DFT results

According to HSE06 (partly with r2SCAN force constants) + T-matrix and Boltzmann transport, a boron interstitial defect (B(i)) in 4H-SiC (space group #186) (4H phase, 1 × 10^20 cm^-3 of defects with charge +3, ignoring phonon scattering by free carriers) (remark: the same calculation in r2SCAN missed its lab check on dopants that give free carriers; the defect's scattering is probably a little low; from a small supercell, whose images affect the defect strongly) has a mean inverse phonon lifetime at 2 THz from defect-induced force-constant changes alone of 0.013 ns⁻¹, a mean inverse phonon lifetime at 3 THz from defect-induced force-constant changes alone of 0.091 ns⁻¹, a mean inverse phonon lifetime at 4 THz from defect-induced force-constant changes alone of 0.40 ns⁻¹, a mean inverse phonon lifetime at 6 THz from defect-induced force-constant changes alone of 4.1 ns⁻¹, a mean inverse phonon lifetime at 8 THz from defect-induced force-constant changes alone of 43 ns⁻¹ and a mean inverse phonon lifetime at 12 THz from defect-induced force-constant changes alone of 140 ns⁻¹.